Computed values

non-crystalline InGaZnO4, Zn atom (bonded to 4 O; 2.90 Å from the defect) at an O vacancy (charge +2; the missing O was bonded to 1 In and 2 Ga; nearest metals Ga at 1.9 Å, Ga at 2.2 Å, In at 2.3 Å, Zn at 2.8 Å and Zn at 2.9 Å)
functional: r²SCAN
remark: not checked against measurements; a learned potential made the glass; without the cell's charged background, about 0.2 eV higher per unit of positive charge; with the core hole its sign may differ
Zn 1s binding energy shift in the initial-state approximation, relative to the Zn mean in the pristine film: 0.34 eV
Zn 1s binding energy shift without final-state effects, relative to the same atom in the absence of the defect: 0.29 eV